Calculated properties

[r2SCAN] Al3B2P4Sb (R3m, #160), same cell size and shape as Al3B2As4Sb: softest optical mode frequency at q = 0 (negative if unstable) = 56.83 cm^-1
[HSE06] ordered CdSe0.25Te0.75 (Pm, #6), biaxially strained by -1.5% in the (001) plane: softest optical mode frequency at q = 0 (negative if unstable) = 28.76 cm^-1
[PET-MAD-S 1.6 (machine-learned potential)] NbPRu (F-43m, #216): softest optical mode frequency at q = 0 (negative if unstable) = 245.5 cm^-1, direction-averaged lattice contribution to the thermal conductivity at room temperature = 24.33 W/m·K, average lattice thermal conductivity of the isotopically pure crystal at room temperature = 25.39 W/m·K
[r2SCAN] Al5W (R32, #155): softest optical mode frequency at q = 0 (negative if unstable) = 160.4 cm^-1